Calculated properties

La2NiZnC (P4/mmm) by DFT-HSE06 → stiffness matrix element C44 32.86 GPa, ν (Hill average) 0.318, longitudinal sound speed in the polycrystalline material 4.436 km s⁻¹, polycrystalline shear wave velocity 2.290 km s⁻¹, Debye temperature from elastic wave velocities 275.9 K
Zr2WNi intermetallic (P4/mmm) by SevenNet-l3i5 (machine-learned potential) → stiffness matrix element C44 23.07 GPa, ν (Hill average) 0.423, longitudinal sound speed in the polycrystalline material 4.424 km s⁻¹, polycrystalline shear wave velocity 1.612 km s⁻¹, Debye temperature from elastic wave velocities 209.1 K
lead hafnate (PbHfO3) (R3c) by DFT-PBEsol → stiffness matrix element C44 61.80 GPa, ν (Hill average) 0.280, longitudinal sound speed in the polycrystalline material 4.535 km s⁻¹, polycrystalline shear wave velocity 2.507 km s⁻¹, Debye temperature from elastic wave velocities 346.3 K
Cd3Hg3S2Se4 (P3m1) by PET-OMat-S (machine-learned potential) → stiffness matrix element C44 13.28 GPa, ν (Hill average) 0.350, longitudinal sound speed in the polycrystalline material 3.228 km s⁻¹, polycrystalline shear wave velocity 1.549 km s⁻¹, Debye temperature from elastic wave velocities 168.6 K
BaEu3Zn2 intermetallic (P4mm) by PET-OMat-S (machine-learned potential) → stiffness matrix element C44 14.61 GPa, ν (Hill average) 0.192, longitudinal sound speed in the polycrystalline material 2.586 km s⁻¹, polycrystalline shear wave velocity 1.597 km s⁻¹, Debye temperature from elastic wave velocities 160.8 K
ScGa6AlN8 (P-42m) by GFN1-xTB (tight binding) → stiffness matrix element C44 58.03 GPa, ν (Hill average) 0.299, longitudinal sound speed in the polycrystalline material 5.731 km s⁻¹, polycrystalline shear wave velocity 3.070 km s⁻¹, Debye temperature from elastic wave velocities 441.0 K
La2GaTe (P4/mmm) by DFT-HSE06 → stiffness matrix element C44 17.22 GPa
SnGe4Si (P3m1) by DFT-PBEsol → stiffness matrix element C44 37.39 GPa, ν (Hill average) 0.239, empirical Vickers hardness estimate 6.085 GPa, longitudinal sound speed in the polycrystalline material 4.845 km s⁻¹, polycrystalline shear wave velocity 2.836 km s⁻¹, Debye temperature from elastic wave velocities 323.9 K